First-principles data

Y-doped polar orthorhombic (Pca2_1) ZrO2 with Y on 6.25% of cation sites, compensating vacancies on 1.56% and uncompensated vacancies on 1.56% of the O sites, fully relaxed, one Zr30Y2O62 SQS, uniform shift-across (SA) switching path through Pbcm, O passing through the cation planes
functional: r²SCAN
remark: not checked against measurements
polarization reversal barrier: 142.7 meV per formula unit
end-point energy difference of the switching path (final minus initial) at fixed dopant arrangement: 10.7 meV per formula unit
Psp (half the switching charge along c): 68.1 μC/cm²

wurtzite AlN with 16.7% In on the cation sublattice, the In atoms filling neighboring basal planes in turn, Al40In8N48 cell at zero stress, most favorable ferroelectric switching path found without constraints in 48 formula units
functional: LDA
remark: not checked against measurements
polarization reversal barrier: 99.7 meV per formula unit

polar orthorhombic (Pca21) HfO2 with Gd on 6.25% of the cation sites and Nb on 6.25% of the cation sites, stress-free, one quasi-random Hf28Gd2Nb2O64 cell, lowest unconstrained path found for polarization reversal in 32 formula units
functional: LDA
remark: not checked against measurements; its saddle is one of uniform reversal
polarization reversal barrier: 51.1 meV per formula unit

polar orthorhombic (Pca21) HfO2 with Al on 12.5% of the cation sites, Ge on 6.25% of the cation sites and compensating vacancies on 3.12% of the O sites, stress-free, one quasi-random Hf26Al4Ge2O62 cell, lowest unconstrained path found for polarization reversal in 32 formula units
functional: r²SCAN
remark: not checked against measurements; the polar phase is strongly distorted
polarization reversal barrier: 24.3 meV per formula unit

lanthanum-doped Hf0.5Zr0.5O2 in the polar Pca2_1 phase, La on 6.25% of cation sites with compensating V_O on 1.56% of O sites, ε = +3% (biaxial), (001) film, Hf15Zr15La2O63 SQS supercell, uniform P reversal, oxygen moving across the cation planes via a Pbcm structure
functional: PBEsol
remark: not checked against measurements
polarization reversal barrier: 152.8 meV per formula unit
end-point energy difference of the switching path (final minus initial) at fixed dopant arrangement: 7.9 meV per formula unit
Psp (half the switching charge along c): 72.0 μC/cm²

Pca2₁ Hf0.5Zr0.5O2 with 6.25% Ti on the cation sites, (001) thin film, in-plane biaxial strain 0%, one Hf15Zr15Ti2O64 quasirandom supercell, homogeneous ferroelectric switching with the path passing through the tetragonal polymorph
functional: PBEsol
remark: not checked against measurements
polarization reversal barrier: 58.5 meV per formula unit
end-point energy difference of the switching path (final minus initial) at fixed dopant arrangement: 2.1 meV per formula unit
Psp (half the switching charge along c): 54.3 μC/cm²

polar orthorhombic (Pca21) HfO2 with Al on 12.5% of the cation sites and compensating vacancies on 3.12% of the O sites, with the dopants filling adjacent cation planes in turn, normal to the polar phase's c axis, stress-free, Hf28Al4O62 cell, uniform polarization reversal with the polar and spacer layers swapping roles
functional: HSE06 on r2SCAN+rVV10 geometries
remark: not checked against measurements
polarization reversal barrier: 43.0 meV per formula unit

polar orthorhombic (Pca21) HfO2 with Sc on 6.25% of the cation sites and Nb on 6.25% of the cation sites, zero pressure, single Hf28Sc2Nb2O64 SQS realization, lowest switching path found with all atoms free to move independently, 32 f.u.
functional: LDA
remark: not checked against measurements
polarization reversal barrier: 53.4 meV per formula unit

polar orthorhombic (Pca21) HfO2 with Sr on 3.12% of the cation sites and compensating vacancies on 1.56% of the O sites, (001) film at -1% biaxial strain, one quasi-random Hf31SrO63 cell, uniform polarization reversal with oxygen crossing the cation planes, through Pbcm
functional: PBEsol
remark: not checked against measurements
polarization reversal barrier: 155.7 meV per formula unit
end-point energy difference of the switching path (final minus initial) at fixed dopant arrangement: -0.2 meV per formula unit
Psp (half the switching charge along c): 65.1 μC/cm²

aluminum-doped Hf0.5Zr0.5O2 in the polar Pca2_1 phase, Al on 6.25% of cation sites with compensating V_O on 1.56% of O sites, fully relaxed, one Hf15Zr15Al2O63 SQS, uniform shift-across (SA) switching path through Pbcm, O passing through the cation planes
functional: LDA
remark: not checked against measurements
polarization reversal barrier: 136.0 meV per formula unit
end-point energy difference of the switching path (final minus initial) at fixed dopant arrangement: 11.5 meV per formula unit
Psp (half the switching charge along c): 71.3 μC/cm²

wurtzite-type AlN with dysprosium substituted on 8.33% of the cation sites, zero pressure, single Al44Dy4N48 SQS realization, lowest switching path found with all atoms free to move independently, 48 f.u.
functional: r²SCAN
remark: not checked against measurements
polarization reversal barrier: 69.9 meV per formula unit

Pca2₁ Hf0.5Zr0.5O2 with 6.25% Ce on the cation sites, (001) film with εxx = εyy = 0% in the film plane, one Hf15Zr15Ce2O64 SQS supercell, homogeneous reversal, former spacer layers carrying the polarization afterwards and former polar layers acting as spacers
functional: PBEsol
remark: not checked against measurements
polarization reversal barrier: 49.3 meV per formula unit
end-point energy difference of the switching path (final minus initial) at fixed dopant arrangement: -0.3 meV per formula unit
Psp (half the switching charge along c): 51.5 μC/cm²

wurtzite Ga0.75Sc0.25N with La on 4.17% of the cation sites, stress-free, one quasi-random Ga34Sc12La2N48 cell, lowest unconstrained path found for polarization reversal in 48 formula units
functional: PBEsol
remark: not checked against measurements
polarization reversal barrier: 80.3 meV per formula unit

wurtzite Al0.75Sc0.25N doped with Zn on 18.8% of cation sites and charge-compensated by vacancies on 6.25% of the N sites, zero pressure, single Al27Sc12Zn9N45 SQS realization, lowest switching path found with all atoms free to move independently, 48 f.u.
functional: PBEsol
remark: not checked against measurements
polarization reversal barrier: 42.1 meV per formula unit

polar orthorhombic (Pca21) Hf0.5Zr0.5O2 with Gd on 3.12% of the cation sites and Ta on 3.12% of the cation sites, zero stress, one Hf15Zr15GdTaO64 SQS supercell, coherent switching path through the t-phase
functional: LDA
remark: not checked against measurements
polarization reversal barrier: 51.8 meV per formula unit
end-point energy difference of the switching path (final minus initial) at fixed dopant arrangement: -1.6 meV per formula unit
Psp (half the switching charge along c): 56.3 μC/cm²

polar orthorhombic (Pca21) ZrO2 with Lu on 6.25% of the cation sites and Nb on 6.25% of the cation sites, zero stress, one Zr28Lu2Nb2O64 SQS supercell, coherent switching path through the t-phase
functional: r²SCAN
remark: not checked against measurements
polarization reversal barrier: 33.8 meV per formula unit
end-point energy difference of the switching path (final minus initial) at fixed dopant arrangement: -2.2 meV per formula unit
Psp (half the switching charge along c): 51.5 μC/cm²